Computed values

MgAu5Cu4 (P4/mmm) was studied in PBEsol, where its mean density of states in a window of roughly ±0.2 eV centred on EF equals 0.311 states/eV per atom, its elastic stiffness constant C11 equals 143.8 GPa, its elastic stiffness constant C12 equals 150.9 GPa, its elastic stiffness constant C13 equals 137.7 GPa, its elastic stiffness constant C33 equals 168.7 GPa and its elastic stiffness constant C44 equals 66.40 GPa.

the trigonal Fe2Ga3(0001) surface (P-3m1) (9.8 Å film) was studied in r2SCAN, where its mean density of states in a window of roughly ±0.2 eV centred on EF equals 0.566 states/eV per atom, its spin polarization P close to the Fermi level equals 7.34 % and its maximum site-projected spin moment equals 2.702 Bohr magnetons.

Within LDA, the tetragonal IrRh2Pt(110) surface (P4/mmm) (7.6 Å film) is found to have a mean density of states in a window of roughly ±0.2 eV centred on EF of 1.501 states/eV per atom.

rhombohedral YSc2N (R-3m) was studied in HSE06, where its mean density of states in a window of roughly ±0.2 eV centred on EF equals 0.866 states/eV per atom and its mean magnitude of the group velocity on the Fermi surface equals 2.056 10⁵ m/s.

the monoclinic Sc6As2S(110) surface (C2/m) (3.5 Å film) was studied in r2SCAN, where its mean density of states in a window of roughly ±0.2 eV centred on EF equals 1.252 states/eV per atom.

the cubic MnAu2Zn(110) surface (Fm-3m) (8.9 Å film) was studied in optPBE-vdW, where its mean density of states in a window of roughly ±0.2 eV centred on EF equals 0.514 states/eV per atom and its maximum site-projected spin moment equals 4.031 Bohr magnetons.

A film, in (11-20) orientation, of W2Al (about 13 Å thick ({110} on the underlying cubic axes), with Pt for the outermost Al) was studied in PBEsol, where its mean density of states in a window of roughly ±0.2 eV centred on EF equals 0.739 states/eV per atom.

Within WC, tetragonal Rh4Co5 (I4/mmm) is found to have a mean density of states in a window of roughly ±0.2 eV centred on EF of 1.426 states/eV per atom, a spin polarization P close to the Fermi level of -14.20 % and a maximum site-projected spin moment of 1.603 Bohr magnetons.

Within PBEsol, a (001) film of NbIr (about 10 Å thick, with Hf for the outermost Nb) is found to have a mean density of states in a window of roughly ±0.2 eV centred on EF of 0.767 states/eV per atom.

Within SCAN+rVV10, the hexagonal AgIn3(11-20) surface (P-6m2) (6.5 Å film) (remark: doubtful) is found to have a mean density of states in a window of roughly ±0.2 eV centred on EF of 0.364 states/eV per atom.

the tetragonal PtTe(101) surface (P42/mmc) (3.4 Å film) was studied in r2SCAN+SOC (remark: doubtful), where its mean density of states in a window of roughly ±0.2 eV centred on EF equals 0.696 states/eV per atom.

Within HSE06, the tetragonal MnGaSi(001) surface (I4/mmm) (9.2 Å film) is found to have a mean density of states in a window of roughly ±0.2 eV centred on EF of 0.266 states/eV per atom.